Computed values

Calculations on Ca3Ag6Sn5 in Immm (element: Ca) with a learned potential, harmonic, on a structure that the potential relaxed and DFT didn't yield a lowest optical phonon at Γ (negative if imaginary) by a learned potential of 30 cm⁻¹, a highest phonon at Γ without the LO shift by a learned potential of 184 cm⁻¹, a lowest phonon among the waves that double the cell (negative if imaginary) by a learned potential of 27 cm⁻¹, a most imaginary phonon (negative, or 0 if there is none) by a learned potential of 0 cm⁻¹, a top of the phonon spectrum by a learned potential of 191 cm⁻¹ and a mean phonon frequency by a learned potential of 111 cm⁻¹.
Calculations on Y5N in R-3m with a learned potential, harmonic, on a structure that the potential relaxed and DFT didn't yield a lowest optical phonon at Γ (negative if imaginary) by a learned potential of 38 cm⁻¹, a highest phonon at Γ without the LO shift by a learned potential of 377 cm⁻¹, a lowest phonon among the waves that double the cell (negative if imaginary) by a learned potential of 22 cm⁻¹, a most imaginary phonon (negative, or 0 if there is none) by a learned potential of 0 cm⁻¹, a top of the phonon spectrum by a learned potential of 403 cm⁻¹ and a mean phonon frequency by a learned potential of 167 cm⁻¹.
With a learned potential, harmonic, on a structure that the potential relaxed and DFT didn't, we obtain for ZrNi4Pt in F-43m a lowest optical phonon at Γ (negative if imaginary) by a learned potential of 125 cm⁻¹, a highest phonon at Γ without the LO shift by a learned potential of 387 cm⁻¹, a lowest phonon among the waves that double the cell (negative if imaginary) by a learned potential of 89 cm⁻¹, a most imaginary phonon (negative, or 0 if there is none) by a learned potential of 0 cm⁻¹, a top of the phonon spectrum by a learned potential of 387 cm⁻¹ and a mean phonon frequency by a learned potential of 188 cm⁻¹.
Calculations on ordered Hf1.5Zr0.5C in R-3m (element: Hf) with a learned potential, harmonic, on a structure that the potential relaxed and DFT didn't yield a lowest optical phonon at Γ (negative if imaginary) by a learned potential of 116 cm⁻¹, a highest phonon at Γ without the LO shift by a learned potential of 620 cm⁻¹, a lowest phonon among the waves that double the cell (negative if imaginary) by a learned potential of 45 cm⁻¹, a most imaginary phonon (negative, or 0 if there is none) by a learned potential of 0 cm⁻¹, a top of the phonon spectrum by a learned potential of 622 cm⁻¹ and a mean phonon frequency by a learned potential of 290 cm⁻¹.
Calculations on YSbTe in Pnma with a learned potential, harmonic, on a structure that the potential relaxed and DFT didn't yield a lowest optical phonon at Γ (negative if imaginary) by a learned potential of 62 cm⁻¹, a highest phonon at Γ without the LO shift by a learned potential of 206 cm⁻¹, a lowest phonon among the waves that double the cell (negative if imaginary) by a learned potential of 38 cm⁻¹, a most imaginary phonon (negative, or 0 if there is none) by a learned potential of 0 cm⁻¹, a top of the phonon spectrum by a learned potential of 206 cm⁻¹ and a mean phonon frequency by a learned potential of 121 cm⁻¹.
Calculations on KNbS5 in P2_1/c with a learned potential, harmonic, on a structure that the potential relaxed and DFT didn't yield a lowest optical phonon at Γ (negative if imaginary) by a learned potential of 27 cm⁻¹, a highest phonon at Γ without the LO shift by a learned potential of 530 cm⁻¹, a lowest phonon among the waves that double the cell (negative if imaginary) by a learned potential of 19 cm⁻¹, a most imaginary phonon (negative, or 0 if there is none) by a learned potential of 0 cm⁻¹, a top of the phonon spectrum by a learned potential of 531 cm⁻¹ and a mean phonon frequency by a learned potential of 229 cm⁻¹.
Calculations on V3Mo3Si2 in R32 with a learned potential, harmonic, on a structure that the potential relaxed and DFT didn't yield a lowest optical phonon at Γ (negative if imaginary) by a learned potential of 189 cm⁻¹, a highest phonon at Γ without the LO shift by a learned potential of 354 cm⁻¹, a lowest phonon among the waves that double the cell (negative if imaginary) by a learned potential of 128 cm⁻¹, a most imaginary phonon (negative, or 0 if there is none) by a learned potential of 0 cm⁻¹, a top of the phonon spectrum by a learned potential of 371 cm⁻¹ and a mean phonon frequency by a learned potential of 252 cm⁻¹.
Calculations on PbY2O2 in I4/mmm with a learned potential, harmonic, on a structure that the potential relaxed and DFT didn't yield a lowest optical phonon at Γ (negative if imaginary) by a learned potential of 58 cm⁻¹, a highest phonon at Γ without the LO shift by a learned potential of 570 cm⁻¹, a lowest phonon among the waves that double the cell (negative if imaginary) by a learned potential of 17 cm⁻¹, a most imaginary phonon (negative, or 0 if there is none) by a learned potential of 0 cm⁻¹, a top of the phonon spectrum by a learned potential of 636 cm⁻¹ and a mean phonon frequency by a learned potential of 266 cm⁻¹.